Computed values

crystal	symmetry	case	functional	remark	result
Au2La3Sb3	P63/mmc	197Au Mössbauer spectrum	r2SCAN+rVV10	-	quadrupole splitting (Au) -0.46 mm/s; field gradient Vzz (Au) -4.34 ×10²¹ V/m²; field gradient's asymmetry (Au) 0.00
sapphire (Al2O3)	-	Ta(Al), in the growth that favours it most	r2SCAN with HSE06 band edges	-	formation energy with Fermi level at valence band top (charge +1) -1.63 eV
non-crystalline La2O3	-	C(La)	HSE	this method missed its lab check; a learned potential made the glass	standard deviation over sites of the vertical level above valence band (charge 0 to +1) 1.01 eV; standard deviation over sites of the vertical level above valence band (charge -1 to 0) 0.20 eV
CaMnTiP3O12	Cc	at 300 K	r2SCAN+U	-	frequency below which heat is carried (50%) 73 cm-1; frequency below which heat is carried (90%) 294 cm-1
Ga3AlO6	P-1	interstitial O	r2SCAN with HSE06 band edges	-	unpaired electrons (charge +2) 2
Ca2AuZn7	P-4m2	-	r²SCAN	-	field gradient Vzz (Au) -5.85 ×10²¹ V/m²; field gradient's asymmetry (Au) 0.00
AuLaH	P4/nmm	197Au Mössbauer spectrum	r²SCAN	-	quadrupole splitting (Au) -0.51 mm/s; field gradient Vzz (Au) -4.79 ×10²¹ V/m²; field gradient's asymmetry (Au) 0.00
GaCuMgBa	R3m	-	r²SCAN	-	field gradient Vzz (Ga) 3.17 ×10²¹ V/m²; field gradient's asymmetry (Ga) 0.00; quadrupole coupling size (Ga) 13.1 MHz; highest NQR line (Ga) 6.55 MHz
AuRh2Nb	P4/mmm	197Au Mössbauer spectrum	r²SCAN	-	quadrupole splitting (Au) -0.70 mm/s; field gradient Vzz (Au) -6.59 ×10²¹ V/m²; field gradient's asymmetry (Au) 0.00
Al2AuHf2	C2/m	-	r²SCAN	-	field gradient Vzz (Au) 17.4 ×10²¹ V/m²; field gradient's asymmetry (Au) 0.18; quadrupole coupling size (Au) 230 MHz; highest NQR line (Au) 116 MHz
AgMn(SeO4)2	C2/m	-	r2SCAN + spin-orbit coupling	-	orbital moments (spins along [−0.19 0.11 1], Mn) -0.020 μB
Bi4Au3Y3	I-43d	Y(i)	HSE	-	transition level above valence band (+3/+2) 0.52 eV; transition level below conduction band (+3/+2) 0.23 eV
YOF (0001) with a Bi2O3 (11-1) overlayer	-	-	r2SCAN+rVV10 with HSE06 band edges	this method missed its lab check	conduction offset (film less substrate) -2.39 eV
amorphous iron-zirconium-chromium-boron (72 at.% Fe, 7 at.% Zr, 6 at.% Cr and 15 at.% B)	-	-	r²SCAN	a learned potential made the glass; the density missed its lab check	mean coordination by solid-angle shells 12.200; mean bond length by solid-angle shells 2.555 Å
Rb2H7P3O9	P-1	holes	r2SCAN + spin-orbit coupling	The holes are so heavy that they may hop rather than move in bands, which the calculation assumes	highest power factor over relaxation time (600 K) 2.9 ×10¹⁰ W/(m K² s)
Sn2Au3Sr	C2/m	-	r²SCAN	-	elastic constant (C46) -3.8 GPa
amorphous Ni76Mo14N10	-	-	r²SCAN	a learned potential made the glass; the density missed its lab check	mean coordination by solid-angle shells 11.427; mean bond length by solid-angle shells 2.485 Å
Ca3Ir2Zn	R-3c	-	r²SCAN	-	daylight through a 10 nm film 36 %
RhFe5Ti6	Cmmm	-	r2SCAN + spin-orbit coupling	-	magnetic anisotropy constant 0.025 MJ/m³; magnetic anisotropy energy 0.0051 meV per magnetic atom
Sr6Bi2O11	P1	holes	r2SCAN + spin-orbit coupling	-	highest power factor over relaxation time (300 K) 7.1 ×10¹⁰ W/(m K² s); highest power factor over relaxation time (600 K) 6.1 ×10¹⁰ W/(m K² s); highest power factor over relaxation time (900 K) 5.1 ×10¹⁰ W/(m K² s)
ZnAs (010) with a HfSe3 (101) overlayer	-	-	r2SCAN+rVV10 with HSE06 band edges	-	valence offset (film less substrate) 0.16 eV; conduction offset (film less substrate) 0.06 eV
Ga2AgIr2	P4/mbm	193Ir Mössbauer spectrum	r²SCAN	-	quadrupole splitting (Ir) -2.99 mm/s; field gradient Vzz (Ir) -17.9 ×10²¹ V/m²; field gradient's asymmetry (Ir) 0.72
ZnTmCsTe3	Cmcm	vanadium dopant on a Zn site	DD-RSH-CAM	4f levels left out	transition level above valence band (+1/0) 0.38 eV; transition level below conduction band (+1/0) 2.08 eV; transition level above valence band (0/-1) 2.25 eV; transition level below conduction band (0/-1) 0.21 eV
Ti5TaIn2	I4/mmm	-	r2SCAN + spin-orbit coupling	-	magnetic anisotropy constant 0.58 MJ/m³; magnetic anisotropy energy 0.53 meV per magnetic atom